Task: estimate the PBEsol result for Si diffusion along the Σ19 (116)[1-10] symmetric tilt grain boundary in bcc Mo (remark: the same calculation in r2SCAN missed its lab check).
Answer: relative energy of substitutional Si, referenced to the most stable Si state there 0.00 eV, excess energy of the Si_Mo–V_Mo defect complex over the most favorable Si state there 0.77 eV and E(Si interstitial or interstitialcy) − E(most stable Si state there) 0.31 eV

Q: What does RPBE give for Si diffusion along the Ru(0001)/Ti-terminated TiN(111) coincidence interface (16:13 surface unit cells, twist angle 13.9°, in-plane strain in TiN of 0.3% and 0.3%) (remark: the same calculation in r2SCAN missed its lab check; an idealized interface)?
A: The relative energy of substitutional Si, referenced to the most stable Si state there is 0.00 eV and the excess energy of the Si_Ru–V_Ru defect complex over the most favorable Si state there is 1.39 eV.